DFT results

calcium scandium hafnium nitride (CaScHf2N4) (space group Imma, No. 74), V_N⁰ (next to 2 Ca, 3 Hf and 1 Sc), 32-atom cell, from the pure elements by r2SCAN+SOC (remark: doubtful: it includes the strain energy of another functional's geometry) => formation enthalpy 4.4 eV
Sr3Ta2TiO9 (space group P-3m1), neutral Sr vacancy (site 2 of 2), 30-atom cell, from the pure elements by vdW-DF-cx (remark: doubtful: it includes the strain energy of another functional's geometry) => formation enthalpy 3.1 eV
potassium yttrium indium iodide (KYIn2I6) (space group R3, No. 146), Y_In⁰ (site 1 of 2), 30-atom cell, from the pure elements by DFT-HSE06 => formation enthalpy 0.0 eV
GeSi2Ti5 (space group Fmmm, No. 69), Ge_Ti⁰ (14-fold site), 32-atom cell, from the pure elements by PET-OMat-S (machine-learned potential) => formation enthalpy 1.8 eV
C4Hf5N2Ta (space group P-3m1, No. 164), V_N⁰, 36-atom cell, from the pure elements by DFT-r2SCAN (remark: doubtful) => formation enthalpy 3.3 eV
hafnium titanium oxide (HfTi3O8) (space group Cm, No. 8), V_O⁰ (site 3 of 8), 36-atom cell, from the pure elements by DFT-PBEsol => formation enthalpy 5.1 eV
BaSrCoWO6 (space group F-43m), neutral Ba vacancy, 40-atom cell, from the pure elements by DFT (LDA) (remark: not the ground state; doubtful: it includes the strain energy of another functional's geometry) => formation enthalpy 7.3 eV
intermetallic Hf5CuZn4 (space group P4/mmm, No. 123), V_Hf⁰ (site 1 of 3), 40-atom cell, from the pure elements by r2SCAN+SOC (remark: doubtful: it includes the strain energy of another functional's geometry) => formation enthalpy 2.0 eV
zirconium nickel silicide (ZrNiSi) (space group Imm2, No. 44), C_i⁰, 24-atom cell, from the pure elements by DFT-r2SCAN => formation enthalpy 0.6 eV
titanium arsenide (Ti4As3) (space group I-43d, No. 220), As_i⁰, 28-atom cell, As-rich by DFT-r2SCAN => formation enthalpy 4.7 eV
Cd2SSe (space group Pmmn, No. 59), Se_S⁰, 32-atom cell, from the pure elements by r2SCAN+SOC (remark: doubtful: it includes the strain energy of another functional's geometry) => formation enthalpy 0.2 eV
Br5ClCs2W (space group I4mm, No. 107), W_i⁰, 36-atom cell, from the pure elements by optPBE-vdW (remark: doubtful: it includes the strain energy of another functional's geometry) => formation enthalpy 2.9 eV